First-principles data

Within r2SCAN, the (001) face of AgHg<sub>2</sub>AlSe<sub>4</sub> [No. 121] is found to have a γ<sub>surf</sub> of 0.13 J/m². The (221) surface of ScNi2Al [Fm-3m] (no spin) was studied in r2SCAN, where its γ<sub>surf</sub> equals 1.87 J/m².